* silanol-terminated SiO<sub>2</sub>(101) in the α-cristobalite structure, α<sub>OH</sub> = 4.9 OH/nm² (single silanols only), reaction O-Hf(NEtMe)3* + O3 → O-Hf(NEtMe)2(NMeCHMe-OOOH)* (oxidant's insertion; following O-H* + Hf(NEtMe)4 → O-Hf(NEtMe)3* + HNEtMe; the grafted Hf is bonded to one O and one OH of the surface), A = 1.63 nm² per surface cell: rev-vdW-DF2//r²SCAN+rVV10 (remark: not checked against measurements; an electron probably moves on adsorption; its electronic state is in doubt; the surface has already gained unpaired spins) adsorption energy before reaction (negative if bound) -1.45 eV
* Si<sub>0.5</sub>Ge<sub>0.5</sub>(100)-2×1 capped with one Cl per dimer atom, etch step Cl2(g) → Cl (held as an anion, near the surface but with no covalent bond to it) + Cl (on the site's own Si and its neighbour Ge), with the surface's Si-Ge parted (the first reaction of Cl2 near the Si-Si back bond of (*Ge)(*GeCl)(*Si)SiCl), surface area of 1.22 nm² per cell: HSE06-D3(BJ)//r²SCAN+rVV10 (remark: not checked against measurements; one random arrangement of the alloy) adsorption energy before reaction (negative if bound) -0.21 eV, reaction energy (from the separated reactants to the product) -0.05 eV
* otherwise H-covered Si(111), reaction GeH4(g) → GeH3* + H* (dissociative adsorption) at two neighbouring top atoms (bare Si and bare Si), 1.15 nm² cell: HSE06-D3(BJ)//r²SCAN+rVV10 (remark: not checked against measurements) adsorption energy before reaction (negative if bound) -0.27 eV, reaction energy (from the separated reactants to the product) -2.77 eV
* hydroxylated monoclinic HfO<sub>2</sub> (-111) surface with 2.3 terminal OH/nm² and 2.3 bridging OH/nm², etch step HBr(g) → Br (on 1 Hf) + H (on 1 O) (HBr splitting its H-Br bond, starting over Hf and O), surface area of 1.31 nm² per cell: HSE06-D3(BJ)//r²SCAN+rVV10 (remark: not checked against measurements) adsorption energy before reaction (negative if bound) -0.65 eV, reaction energy (from the separated reactants to the product) -1.82 eV
* bare α-MoO3(010), ligand transfer O* + NbF5 → O-NbF4* + F*, which hands F to a top Mo atom (originally bonded to 6 O), 1.29 nm² cell: r²SCAN+rVV10 (remark: not checked against measurements; the slab may be too thin) adsorption energy before reaction (negative if bound) -0.72 eV, reaction energy (from the separated reactants to the product) -0.10 eV, reaction energy (from the separated reactants to the product, at the best site found) -0.19 eV
* otherwise H-covered (11-20) surface of 4H-SiC, reaction BH3(g) → BH2* + H* (dissociative adsorption; BH2 goes to the C atom and H to the Si atom) at two bonded surface atoms (bare Si and bare C), A = 1.07 nm² per surface cell: RPBE//r²SCAN+rVV10 (remark: not checked against measurements; the adsorbed state is at another site) adsorption energy before reaction (negative if bound) -0.50 eV
* clean AlAs(110), reaction AsH3(g) → AsH2* + H* (dissociative adsorption; AsH2 goes to the Al atom and H to the As atom) at two bonded surface atoms (bare Al and bare As), 1.36 nm² cell: RPBE//r²SCAN+rVV10 (remark: not checked against measurements) adsorption energy before reaction (negative if bound) -0.23 eV, reaction energy (from the separated reactants to the product) 0.26 eV, reaction energy (from the separated reactants to the product, at the best site found) -0.28 eV
* bare β-Ga2O3(010), ligand transfer O* + SOCl2 → O-SOCl* + Cl*, which hands Cl to a top Ga atom (originally bonded to 3 O), 1.37 nm² cell: rev-vdW-DF2//r²SCAN+rVV10 (remark: not checked against measurements; the surface is metastable, as it has a lower form) adsorption energy before reaction (negative if bound) -1.09 eV, reaction energy (from the separated reactants to the product) -2.61 eV, reaction energy (from the separated reactants to the product, at the best site found) -3.06 eV
* H-covered GaP(001), 2×2 reconstructed, reaction Al(CH3)3(g) + H* → Al(CH3)2* + CH4(g) (exchange with a surface group; the molecule's C atom bonds to the surface group's H atom, and the rest of the molecule stays on the surface) at a surface P atom, 1 H atom per dimer, A<sub>cell</sub> = 1.18 nm²: HSE06-D3(BJ)//r²SCAN+rVV10 (remark: not checked against measurements) adsorption energy before reaction (negative if bound) -1.23 eV, reaction energy (from the separated reactants to the separated products) -1.03 eV, reaction energy (from the separated reactants to the adsorbed products, before desorption) -1.30 eV, desorption energy of the gaseous product 0.27 eV
* H-terminated Ge(100)-(2×1) with one H per dimer atom, reaction Ge-H* + MoO2Cl2 → Ge-Cl* + MoHO2Cl (ligand's swap with surface hydrogen), A = 1.28 nm² per surface cell: r²SCAN+rVV10 (remark: not checked against measurements) adsorption energy before reaction (negative if bound) -0.47 eV, reaction energy (from the separated reactants to the separated products) 0.69 eV, reaction energy (from the separated reactants to the adsorbed products, before desorption) 0.18 eV, desorption energy of the gaseous product 0.51 eV
* bare anatase TiO<sub>2</sub>(101), etch step NF3(g) → F (on 1 Ti) + F (on 2 Ti) + NF (on 1 O), which frees NOF (NF3 breaking its N-F bond), surface area of 1.16 nm² per cell: RPBE//r²SCAN+rVV10 (remark: not checked against measurements) adsorption energy before reaction (negative if bound) 0.20 eV, reaction energy (from the separated reactants to the product) -3.31 eV
* β-Si<sub>3</sub>N<sub>4</sub> (0001) surface with NH<sub>2</sub> and NH densities of 6.0 and 6.0 nm⁻², respectively, reaction N-AlMe2* + NH3 → N-AlMe(NH2)* + CH4 (co-reactant's ligand exchange; following N-H* + AlMe3 → N-AlMe2* + CH4; the grafted Al is bonded to one N and two NH2 of the surface), A = 1.50 nm² per surface cell: r²SCAN+rVV10 (remark: not checked against measurements) adsorption energy before reaction (negative if bound) -0.41 eV, reaction energy (from the separated reactants to the separated products) -0.89 eV, reaction energy (from the separated reactants to the separated products, at the best site found) -1.29 eV, reaction energy (from the separated reactants to the adsorbed products, before desorption) -1.03 eV, desorption energy of the gaseous product 0.15 eV
* hydroxylated wurtzite ZnO(0001), with 5.6 bridging OH per nm², reaction O-InMe2* + H2O → O-InMe(OH)* + CH4 (co-reactant's ligand exchange; following O-H* + InMe3 → O-InMe2* + CH4; the grafted In is bonded to one O and one OH of the surface), 1.08 nm² cell: RPBE//r²SCAN+rVV10 (remark: not checked against measurements; the polar slab has an unscreened field) adsorption energy before reaction (negative if bound) -0.63 eV, reaction energy (from the separated reactants to the separated products) -1.19 eV, reaction energy (from the separated reactants to the separated products, at the best site found) -1.18 eV, reaction energy (from the separated reactants to the adsorbed products, before desorption) -0.92 eV, desorption energy of the gaseous product -0.27 eV
* clean Si(001)-(2×1) surface, reaction SiH3CH3(g) → SiH2CH3* + H* (dissociative adsorption; SiH2CH3 goes to the Sn atom and H to the Si atom) at the two atoms of one dimer (bare Si and bare Sn), A = 2.36 nm² per surface cell: HSE06-D3(BJ)//r²SCAN+rVV10 (remark: not checked against measurements) adsorption energy before reaction (negative if bound) -0.73 eV, reaction energy (from the separated reactants to the product, at the best site found) -1.84 eV
* bare alpha-Al<sub>2</sub>O<sub>3</sub>(0001), etch step CH3Cl(g) → CH3 (on 1 O) + Cl (on 1 Al) (CH3Cl breaking its C-Cl bond), surface area of 1.37 nm² per cell: r²SCAN+rVV10 (remark: not checked against measurements) adsorption energy before reaction (negative if bound) -0.96 eV, reaction energy (from the separated reactants to the product) -1.88 eV
* bare (110) facet of InP, etch step *In + *PH2 + HCl(g) → *In-Cl + PH3(g) (HCl turning PH2 into PH3; once the site has reacted with 2 HCl), surface area of 1.47 nm² per cell: HSE06-D3(BJ)//r²SCAN+rVV10 (remark: not checked against measurements; the reference surface relaxed to a lower form) adsorption energy before reaction (negative if bound) -0.74 eV, reaction energy (from the separated reactants to the separated products) -0.12 eV, reaction energy (from the separated reactants to the separated products, at the best site found) -0.47 eV, reaction energy (from the separated reactants to the adsorbed products, before desorption) -0.37 eV